DFT (r2SCAN) gives the (100) surface of SrFe2ScAsO3 (I4mm) an ionization potential of 3.12 eV. DFT (r2SCAN) predicts that HgZnAs4 (C2) has a total magnetic moment per atom of 0.00 μB/atom. DFT (r2SCAN) gives Y2Mg4C3Se (P-1) a ΔH_f of -0.51 eV atom⁻¹. hybrid DFT (HSE06) gives Bi2Fe3O7 (P2_1) a calculated E_g (direct) of 2.25 eV. DFT (r2SCAN) predicts that KCN (R3m) has a volume per atom of 19.3 Å^3/atom. r2SCAN+U predicts that Li2CuO2 (Immm) has a calculated bandgap energy of 1.88 eV. r2SCAN+rVV10 gives TiV2S7 (P21/m) a ΔH_f of -1.08 eV atom⁻¹. DFT (r2SCAN) predicts that AuRuO2 (Cmc2_1) has a maximum local magnetic moment of 0.86 μB, a saturation magnetization of 0.00 T and a Fermi-level spin polarization magnitude of 0.00 %. hybrid DFT (HSE06) gives hexagonal Y(OH)3 (P63/m) a calculated bandgap energy of 5.59 eV. DFT (PBEsol) gives HfPtGe (Pnma) a volume per atom of 16.5 Å^3/atom. r2SCAN+U predicts that Fe3MoO6 (Cm) has a bulk modulus B of 159 GPa. DFT (r2SCAN) gives Ir2FeAl (Fm-3m) a ΔH_f of -0.61 eV atom⁻¹.